crystal & symmetry & case & theory & remark & result \\
\hline
cubic Y2O3 & - & F-F pair (F_O–F_O), lowest formation energy configuration for each q & DFT (r2SCAN) & the pair may not be bound; not checked against measurements & relaxation volume (charge +2, Fermi level at the valence band top) 2.8 Å³; relaxation volume (charge +2, Fermi level at the conduction band bottom) 11.5 Å³; slope of the formation energy with tensile biaxial strain in the (001) plane (charge +2, Fermi level at the valence band top, minimum over orientations) -35 meV/%; slope of the formation energy with tensile biaxial strain in the (001) plane (charge +2, Fermi level at the valence band top, maximum over orientations) -18 meV/%; slope of the formation energy with tensile strain under uniaxial stress along [110] (charge +2, Fermi level at the valence band top, minimum over orientations) -18 meV/%; slope of the formation energy with tensile strain under uniaxial stress along [110] (charge +2, Fermi level at the valence band top, maximum over orientations) -1 meV/% \\
bare (111) face of copper & - & tricarbonyl(trimethylenemethane)ruthenium adsorbed on a full inhibitor layer of CF3COOH (bound by CF3COOH → C2O2F3* + ½ H2; 6.1 per nm²), lateral cell area: 1.48 nm² & optB88-vdW//r2SCAN+rVV10 & not checked against measurements & molecular adsorption energy (negative if bound) -0.44 eV \\
the gas-phase reaction Hf(N(CH3)2)3Cp + cyclo[NHSiH2NHSiH2] → Hf(cyclo[NSiH2NHSiH2])(N(CH3)2)3 + CpH & - & second reactant: a molecular model of a silazane ring of two Si; surface modeled: silicon nitride & PBE0-D3(BJ)//ωB97X-D3(BJ) & not checked against measurements; a structure keeps a stray imaginary mode & reaction enthalpy at 298 K 44.7 kJ/mol \\
the gas-phase dissociative electron attachment e⁻ + Sc(OMe) → Sc + OCH3⁻ & - & - & B2GP-PLYP-D3(BJ)//ωB97X-D3(BJ) & not checked against measurements; spin-contaminated & thermochemical threshold energy at 0 K 3.02 eV \\
SiCl4 on an a-Al2O3 surface with an OH density of 7.2 nm⁻² & - & molecular adsorption, coverage 0.90 nm⁻² & r2SCAN+rVV10 & not checked against measurements; one small patch, and a learned potential made the glass; the surface is metastable, as it has a lower form; a bond of the surface opens & adsorption energy (negative if bound) -0.85 eV \\
wurtzite AlN alloyed with Sc at 50% of the cation sites & - & (0001) film, -1% biaxial strain, Al24Sc24N48 SQS cell, homogeneous polarization switching via the h-BN-like structure & r2SCAN+rVV10 & - & spontaneous polarization (half the charge switched along c) 91.9 μC/cm²; mean travel of the anions relative to the cations 0.888 Å; effective charge of an anion over its travel -3.09 e \\
the gas-phase dissociation GaCl2(NH2)⁺ → GaCl(NH2) + Cl⁺ & - & - & ωB97M-V//ωB97X-D3(BJ) & not checked against measurements & dissociation energy at 0 K 7.52 eV \\
RuAl & Pm-3m & uniaxial strain ⊥ (110), zero transverse strain & DFT (r2SCAN) & run without spin, though a magnetic state lies lower at the highest stress; past the first instability in r2SCAN & lowest phonon frequency (over a small supercell's wavevectors without the translations, negative if imaginary, at 18% tensile strain) -0.88 THz; lowest phonon frequency (over a small supercell's wavevectors without the translations, negative if imaginary, at 21% tensile strain) -1.94 THz \\